| Compound | Space group | System | Theory | Remark | Result |
|---|---|---|---|---|---|
| reaction C2H2* → 2 CH* on Si-terminated hexagonal MoSi2(10-11) | - | - | r²SCAN+rVV10//rev-vdW-DF2 | not checked against measurements | reaction energy relative to isolated adsorbed species, without coadsorbate interactions 0.05 eV |
| zinc-blende GeSi | F-43m | interstitial Cu, ordered model, charge +1, no free-carrier scattering, 1e20 defects/cm³ | PBEsol (partly with r²SCAN force constants) + T-matrix and Boltzmann transport | the same calculation in r2SCAN missed its lab check on dopants that give free carriers; the real, disordered material conducts heat much less well | lattice thermal conductivity (T = 300 K, boundary mean free path Λ_b = 20 nm) 7.46 W/mK; lattice thermal conductivity (T = 300 K, boundary mean free path Λ_b = 100 nm) 15.0 W/mK; lattice thermal conductivity (T = 300 K, boundary mean free path Λ_b = 1000 nm) 24.8 W/mK |
| CH3CH2CHC(a) → CH3CHCHC(a) + H(a) on IrAl(110)-Al/Ir | - | - | harmonic transition-state theory on RPBE//rev-vdW-DF2 | - | log10 of the forward rate coefficient in s⁻¹ at 200 °C 5.8; log10 of the forward rate coefficient in s⁻¹ at 300 °C 7.0; log10 of the forward rate coefficient in s⁻¹ at 400 °C 7.8; log10 of the backward rate constant in site⁻¹ s⁻¹ at 300 °C and unit coverages 10.1 |
| diamond cubic silicon | Fd-3m | iron on a lattice site, charge +1, spin 3/2, about Cs symmetry, nucleus: Si with 4 Si at 2.36 to 2.38 Å, 3.8 Å from the atom with the most spin, mean of 2 alike | PBEsol on HSE06 geometries | not fully relaxed; another electronic state than HSE06's; may be spin-contaminated; not a gapped ground state in this method; sensitive to the k-mesh; the isotropic part lacks core polarization | ²⁹Si isotropic hyperfine coupling constant -3.79 MHz; anisotropic part b of the silicon-29 hyperfine interaction (where A∥ = a + 2b) -0.59 MHz |